DFT results

Crystal & Symmetry & Case & Method & Remark & Result & experiment \\
\hline
Mn3Os13 & Amm2 & (211) surface & r2SCAN & - & surface energy 3.12 J m⁻² & - \\
Ca4Ta6O19 & I23, No. 197 & - & DD-r²SCANH with spin-orbit coupling & - & DD-r²SCANH direct–fundamental gap difference Eg,dir − Eg 0.00 eV & - \\
ordered Mg0.5Zn0.5Te & P-4m2, No. 115 & - & derived from AMSET without the carriers' screening of phonons (r²SCAN's bands fitted to HSE06's, with spin-orbit coupling), and from the phonons' Boltzmann equation (r²SCAN+rVV10) & - & figure of merit zT at 600 K and optimal electron doping, with κl scaled from its 300 K value 0.067 & - \\
MnP-type WP (101) & Pnma, No. 62 & - & r2SCAN & - & WF 4.72 eV & - \\
Sr6HfSe8 & Fm-3m, No. 225 & temperature: 300, grain: 20, mass of: Se, mass: 35.0 & Boltzmann equation in r²SCAN, with Se's mass set to 35 & - & r2SCAN Boltzmann-transport lattice thermal conductivity κ_lat at 300 K, averaged over x, y and z, with the mass of one element artificially changed 3.61 W/m-K; largest principal value of the r2SCAN BTE lattice thermal conductivity tensor at 300 K with the mass of one element artificially altered 3.61 W/m-K; lattice thermal conductivity along the least conductive direction at 300 K (BTE, r2SCAN, one element's atomic mass modified) 3.61 W/m-K; ratio of maximum to minimum directional lattice thermal conductivity at 300 K from the Boltzmann transport equation with r2SCAN and an altered atomic mass for one element 1.00; κ_lat (avg., isotopically pure, 300 K, r2SCAN-BTE, mass of one element modified) 3.64 W/m-K; mean relative phonon linewidth at 300 K (BTE, r2SCAN, one element's mass changed) 1.35 % & - \\
C15 TaV2 & Fd-3m & - & r²SCAN+rVV10 & - & ρ_calc 10.58 g/cm³; energy relative to the most stable decomposition products 14 meV per atom; cohesion energy 6.19 eV atom⁻¹; density of states at the Fermi level 1.70 per eV per atom & - \\
Ca2In2SeS4 & P-3m1 & - & r²SCAN+rVV10 & - & phononic thermal conductivity κph parallel to the crystallographic a axis at 300 K from the BTE at the r2SCAN level 9.95 W/m-K; component of the lattice thermal conductivity tensor along b at 300 K (DFT-r2SCAN, BTE) 9.95 W/m-K; lattice thermal conductivity κL in the c direction at 300 K from the phonon BTE with the r2SCAN functional 2.03 W/m-K; thermal-conductivity-weighted median phonon mean free path at 300 K from r2SCAN BTE calculations 40.3 nm; isotopically pure average lattice thermal conductivity at 300 K (r2SCAN, BTE) 7.38 W/m-K; 4ph scattering rate Γ_4ph normalised by the total rate for heat-carrying modes at 300 K (BTE with r2SCAN force constants) 10.2 % & - \\
Sc4GeTe3 & P2/c, No. 13 & - & r²SCAN, for the best-conducting or the mean polarisation & above a zero of ε1 at 1.14 eV that is too damped to count & Epl of the lowest plasmon mode (best-conducting or average polarization) 16.41 eV & - \\
zinc-blende ZnS & - & - & r²SCAN, of the electrons alone, at long wavelengths & - & n_max − n_min 0.000; optical refractive index 2.330 & refractive index 2.36 (cubic, polycrystal, at 600 nm, CVD, hot isostatically pressed, multispectral grade); ZnS (wurtzite, P63mc): size of the birefringence 0.02 \\
zinc-blende InSb & F-43m & - & r²SCAN+rVV10 & - & calculated bandgap 0.11 eV & band gap 0.17 eV (ZnS type, 298 K) \\
scheelite-type PrAsO4 (213) & - & - & r2SCAN & - & surface energy 1.15 J m⁻² & - \\
AgZnGaSe3 & C222_1, No. 20 & temperature: 300 & Boltzmann equation in r²SCAN & - & directionally averaged lattice thermal conductivity κL at 300 K from the r2SCAN phonon BTE 1.58 W/m-K; minimum principal component of κph(300 K) from the BTE at the r²SCAN level 1.31 W/m-K; max/min LTC anisotropy at 300 K (DFT-r2SCAN + BTE) 1.38; average phonon linewidth-to-frequency ratio at 300 K from the Boltzmann transport equation with r2SCAN 3.10 %; wave-like tunneling fraction of the lattice thermal conductivity at 300 K from the Boltzmann transport equation with r2SCAN 9.67 % & - \\
K4RuO4 & I4/m, No. 87 & - & r²SCAN+rVV10 & - & calculated min. direct gap 0.75 eV & - \\
Cd2Zn (331) & Fm-3m, No. 225 & - & r2SCAN & - & surface energy 0.69 J m⁻² & - \\
La4Bi2O & I4/mmm & - & r2SCAN & - & ρ_calc 7.78 g/cm³; energy relative to the most stable decomposition products 87 meV per atom; cohesion energy 4.89 eV atom⁻¹; density of states at the Fermi level 0.61 per eV per atom & - \\
koutekite (Cu5As2) & - & - & r2SCAN & - & magnetic moment 0.00 μ_B/atom & - \\
CuMgInTe3 & Cm, No. 8 & - & Boltzmann equation in r²SCAN & - & wave-like tunneling fraction of the lattice thermal conductivity at 300 K from the Boltzmann transport equation with r2SCAN 0.66 %; max/min LTC anisotropy at 300 K (DFT-r2SCAN + BTE) 1.38; minimum principal component of κph(300 K) from the BTE at the r²SCAN level 5.34 W/m-K; average phonon linewidth-to-frequency ratio at 300 K from the Boltzmann transport equation with r2SCAN 1.48 %; directionally averaged lattice thermal conductivity κL at 300 K from the r2SCAN phonon BTE 6.17 W/m-K & - \\
Cd3ZnTe4 & I-42m & - & r²SCAN+rVV10 & - & average volume per atom 32.8 Å³/atom & - \\
Gd3InO6 & Ia-3, No. 206 & temperature: 300 & Boltzmann equation in PET-OMat, on a structure that the potential relaxed and DFT didn't & without scattering by spins & average κL at 300 K (MLIP, BTE) 6.02 W/m-K; κL along the highest-κL direction (BTE, MLIP, 300 K) 6.02 W/m-K; Boltzmann-transport lattice thermal conductivity κl along the poorest-conducting direction at 300 K from a machine-learned force field 6.02 W/m-K; ratio of maximum to minimum directional lattice thermal conductivity at 300 K from the Boltzmann transport equation with a machine learning interatomic potential 1.00; average lattice thermal conductivity without isotope scattering at 300 K from the Boltzmann transport equation with a machine-learned interatomic potential 6.04 W/m-K; κL along a at 300 K (MLIP, BTE) 6.02 W/m-K & - \\
Sc2NiGa8 & P4/mmm, No. 123 & - & r2SCAN & - & fraction of the positive contribution to thermal expansion canceled by modes with negative Grüneisen parameters at 300 K (r2SCAN) 0.00 %; αV/3 at 300 K (r2SCAN, full QHA) 18.5 ppm/°C; tensile modulus × squared mean CLTE (300 K, r2SCAN) 33.5 J/(m³ K²) & - \\
In2AlAsSe3 & P1 & - & HSE06 & - & calculated bandgap 1.65 eV & - \\
LiTiPt2 & I4/mmm, No. 139 & - & r2SCAN & - & shear modulus G 75 GPa; modulus of elasticity in tension 198 GPa & - \\
stetindite (CeSiO4) & - & - & r²SCAN0 & - & magnetic moment 0.00 μ_B/atom & - \\
Ag2MgSiTe4 & I-42m, No. 121 & - & r2SCAN & - & lattice thermal conductivity κL in the c direction at 300 K from the phonon BTE with the r2SCAN functional 0.95 W/m-K & - \\